InGaZnO4 (amorphous), Zn atom (bonded to 5 O; to 4 O without the defect; 3.16 Å from the defect) at interstitial H (charge -1; as a hydroxyl; nearest metals Ga at 2.2 Å, Ga at 2.5 Å, Ga at 2.7 Å, Zn at 2.8 Å and In at 3.0 Å)
functional: LAK on r2SCAN geometries
remark: such values missed their lab check; a learned potential made the glass; metals trap two of the electrons, and in HSE06 such forms are almost never as stable as charge +1; includes a lasting rearrangement of the glass
⁶⁷Zn quadrupole coupling constant (C_Q): 16.6 MHz

Zr5AlSb3 [No. 193], r2SCAN structure
functional: LAK + Boltzmann transport with a constant relaxation time
remark: the same calculation in r2SCAN missed its lab check on Hall coefficients for a constant mean free path
low-field ordinary Hall constant at 295 K for a field applied along the a direction (positive if hole-like): 2.32 ×10⁻¹⁰ m³/C
initial slope dρ_H/dB of the ordinary Hall resistivity at 295 K for B ∥ c (negative if electron-like): -8.94 ×10⁻¹⁰ m³/C
direction-averaged ordinary low-field Hall coefficient RH at 295 K (negative for electrons): -1.43 ×10⁻¹⁰ m³/C

Pd5In3 [No. 55], r2SCAN structure, axes c < a < b
functional: r2SCAN + spin-orbit coupling
ballistic-limit conductance per cross-sectional area, current crossing the (111) plane: 0.482 ×10¹⁵ S/m²

reaction Rh(acac)(cod)* + O* → Rh(cyclo[CH2CH2CHCHCH2CHCHCH])(acac)* + OH* on Rh(111), acac: acetylacetonate, cod: 1,5-cyclooctadiene
functional: r2SCAN+rVV10//rev-vdW-DF2
remark: this method puts whole depositions too far uphill; the slab's lower magnetic state isn't used
reaction energy for separately adsorbed reactants and products: -0.14 eV